DFT results

formula; symmetry; case; method; result
cadmium hydroxide; Cm; -; r²SCAN; elastic stiffness constant C46 0.7 GPa
HgAsP; R3m; -; r2SCAN+rVV10 and r2SCAN; "piezoelectric stress coefficient e33 maximized over crystal orientation 0.10 C m⁻²; maximum longitudinal piezoelectric strain constant 2.9 pC/N; maximum shear piezoelectric charge constant 3.7 pC/N; magnitude of the hydrostatic piezoelectric strain constant 2.0 pC/N; maximum longitudinal piezoelectric voltage coefficient 30.5 mV m/N; maximum thickness-mode electromechanical coupling coefficient k_t² 0.2 %"
C10H10CuN6O6; P-1; -; r2SCAN+rVV10; "Cu-projected ⟨ωph⟩ 207 1/cm; C-projected ⟨ωph⟩ 867 1/cm; O-projected ⟨ωph⟩ 471 1/cm; N-projected ⟨ωph⟩ 796 1/cm; H-projected ⟨ωph⟩ 1639 1/cm"
zinc-blende magnesium telluride; -; -; r2SCAN and r2SCAN+rVV10; "optical dielectric constant 4.96; phonon contribution to the static permittivity 2.24; optical index n 2.23; birefringence 0.000; reflectivity below the band gap 0.145; electronic polarisability 9.08 Å³ per formula unit"
CoGeS; P2_1/c; -; HSE06 with spin–orbit coupling; "ratio of electrical conductivity to relaxation time at 300 K without doping 0.0025 ×10¹⁸ per Ω m s; ratio of electrical conductivity to relaxation time at 600 K without doping 0.33 ×10¹⁸ per Ω m s; ratio of electrical conductivity to relaxation time at 900 K without doping 2.1 ×10¹⁸ per Ω m s"
RbMgBO3; P2_13; -; r²SCAN; "Fröhlich α (electrons) 2.86; polaron binding energy for electrons 156 meV; electron effective mass including polaronic renormalisation 0.92 m_0; Frohlich coupling strength for holes 12.3; average energy of the polar longitudinal-optic modes 53 meV"
Pu2C3-type yttrium sesquicarbide; -; -; HSE06 with spin–orbit coupling; "intrinsic thermopower at 300 K -11 μV K⁻¹; intrinsic thermopower at 600 K -7 μV K⁻¹; intrinsic thermopower at 900 K -11 μV K⁻¹"
TiNb3O6; R-3; at a temperature of 300 K; r2SCAN+U; "κL 12 W m⁻¹ K⁻¹; phonon thermal conductivity of the isotopically pure crystal 12 W m⁻¹ K⁻¹; phonon thermal conductivity for a grain size of 100 nm 5.9 W m⁻¹ K⁻¹; lattice thermal diffusivity αL 5.1 mm²/s; CV per unit volume 2.41 MJ/(m³ K); heat-capacity-weighted anharmonic linewidth-to-frequency ratio in percent 1.1"